Simulation summary

| compound | space group | case | theory | remark | result | experiment |
|---|---|---|---|---|---|---|
| CuMgSi2O6 | P2_1/c | (120)-oriented surface | r2SCAN | - | surface energy per unit area 1.12 J/m2 | - |
| KCrO3F | P1 | - | r2SCAN | - | D_calc 2.73 g/cm^3; decomposition energy (negative if stable) -2 meV/atom; crystal binding energy relative to isolated atoms 4.48 eV atom⁻¹ | KCrO3F (tetragonal, I41/a): density = 2.66 g/cm³ (single crystal) |
| CsThSnP3 | Cmcm | elements: P and Sn | r2SCAN | - | minimum P/Sn site-exchange energy 1.87 eV | - |
| V4Ge2C3 | P6_3/mmc | - | r2SCAN | - | D_calc 6.35 g/cm^3; crystal binding energy relative to isolated atoms 5.92 eV atom⁻¹; electronic DOS g(EF) 0.59 per eV per atom | - |
| NaCl-type GaN | - | - | HSE06 | - | calculated energy band gap 1.94 eV | GaN (wurtzite, P63mc): band gap = 3.4 eV (at Γ) |
| Zn3Al6SiP4Se8 | I-4 | (110) surface | r2SCAN | may be polar | surface energy per unit area 0.71 J/m2 | - |
| In3OTe | Pm-3m | - | r²SCAN+rVV10 | - | formation energy per atom -0.35 eV atom⁻¹ | - |
| LiCu4Sn | F-43m | - | r2SCAN | - | volume per atom 13.8 A^3/atom | - |
| Sr3Mg4Be2N6 | C2/m | - | HSE06 | - | calculated energy band gap 2.76 eV | - |
| Ba4Sc14Zr7C14 | P-3 | - | r2SCAN | the magnetic order is undecided | total magnetic moment per atom 0.04 Bohr magnetons per atom | - |
| Sc7In3S12 | C2/c | - | r²SCAN+rVV10 | - | calculated energy band gap 1.04 eV | - |
| Zr17MoO18 | P-62m | - | r2SCAN | - | total magnetic moment per atom 0.00 Bohr magnetons per atom | - |
| Li2Ni5O6 | P-3m1 | - | r²SCAN+U+rVV10 | - | volume per atom 8.8 A^3/atom | - |
| Fe5V(PO4)6 | R3 | - | r²SCAN+U | - | maximum on-site magnetic moment 4.11 Bohr magnetons; net magnetization 0.14 T; lowest energy among non-FM spin configurations, referenced to FM -15 meV per magnetic atom | - |
| Na2AlF5 | Cmcm | - | HSE06 | - | calculated minimum direct energy gap 8.75 eV | - |
| Cs2Ge2SiO7 | P-1 | - | HSE06 | - | calculated energy band gap 4.81 eV | - |
| HgIn4Te3 | P2/c | - | r²SCAN+rVV10 | - | formation energy per atom -0.29 eV atom⁻¹ | - |
| NaB3C2N2 | P-6 | (0001)-oriented surface | r2SCAN | may be polar | surface energy per unit area 0.39 J/m2 | - |
| CuFeO(PO4) | Pnma | - | r²SCAN+U | - | maximum on-site magnetic moment 3.91 Bohr magnetons; net magnetization 0.00 T; lowest energy among non-FM spin configurations, referenced to FM -57 meV per magnetic atom | - |
| Rb3Ag2H4I4F5 | P-42m | - | r2SCAN | - | D_calc 4.03 g/cm^3; decomposition energy (negative if stable) 4 meV/atom; crystal binding energy relative to isolated atoms 3.05 eV atom⁻¹ | - |
| CdIn39Bi39O | Pm | - | r²SCAN+rVV10 | - | bulk modulus 34 GPa | - |
| LaInSe2 | R-3m | - | r2SCAN | - | bulk modulus 36 GPa | - |
| K3TlSnS4 | P-43n | - | r²SCAN+rVV10 | - | total magnetic moment per atom 0.00 Bohr magnetons per atom | - |
| CuMg3AlTe5 | P3m1 | - | r²SCAN+rVV10 | - | D_calc 5.01 g/cm^3; decomposition energy (negative if stable) 79 meV/atom; crystal binding energy relative to isolated atoms 3.28 eV atom⁻¹ | - |
| LaZnSbO | P4/nmm | - | r²SCAN+rVV10 | - | D_calc 6.73 g/cm^3; decomposition energy (negative if stable) -76 meV/atom; crystal binding energy relative to isolated atoms 4.85 eV atom⁻¹ | - |
| NaTl2Sr(BO3)3 | R3 | - | r2SCAN | - | volume per atom 12.0 A^3/atom | - |
| ThBPO3N2 | P2_1/c | - | r2SCAN | - | formation energy per atom -2.33 eV atom⁻¹ | - |
| AgCuGaBS4 | P222_1 | (021)-oriented surface | r²SCAN+rVV10 | - | surface energy per unit area 0.59 J/m2 | - |
| B-phase VO2 | - | - | r2SCAN | - | D_calc 4.07 g/cm^3; decomposition energy (negative if stable) -12 meV/atom; crystal binding energy relative to isolated atoms 6.09 eV atom⁻¹; electronic DOS g(EF) 0.30 per eV per atom | density = 4.05 g/cm³ (VO2(B)); VO2 (monoclinic, P21/c): cohesive energy = 5.9241 eV per atom (0 K) |
| Sr2FeTiO6 | P4/mmm | neutral O vacancy (VO) | r²SCAN+U | - | vacancy-induced Δμ_tot 2 Bohr magnetons | - |
| SrLa12Sn2TcO24 | R-3 | - | HSE06 | - | calculated energy band gap 2.21 eV | - |
| Zn5S3F4 | P2_12_12 | - | r²SCAN+rVV10 | - | D_calc 4.57 g/cm^3; decomposition energy (negative if stable) 36 meV/atom; crystal binding energy relative to isolated atoms 3.53 eV atom⁻¹ | - |